{"formula": "TaCr2", "sg": "Fd-3m", "case": "(111) surface, no spin", "xc": "DFT (LDA)", "surface energy [J/m2]": 3.82}
{"formula": "LaBiO2S", "sg": "Cmcm", "case": "(130) surface", "xc": "DFT-r2SCAN", "surface energy [J/m2]": 0.67}
{"formula": "B8 BeTe", "case": "(11-20) face", "xc": "DFT-r2SCAN", "surface energy [J/m2]": 0.05}
{"formula": "half-Heusler ZrRuTe", "case": "(110) face", "xc": "r2SCAN+rVV10", "surface energy [J/m2]": 1.65}
{"formula": "W3B2C2", "sg": "P63/mmc", "case": "(21-30) surface", "xc": "DFT-r2SCAN", "surface energy [J/m2]": 3.96}
{"formula": "ZrNb7", "sg": "P4/mmm, tetragonal", "case": "(100) face", "xc": "DFT-r2SCAN", "surface energy [J/m2]": 2.04}
{"formula": "HfTaWGe", "sg": "Cmcm, orthorhombic", "case": "(010) face", "xc": "DFT-r2SCAN", "surface energy [J/m2]": 1.65}
{"formula": "WMoC2", "sg": "P-6m2", "case": "(21-30) surface", "xc": "DFT-r2SCAN", "surface energy [J/m2]": 3.87}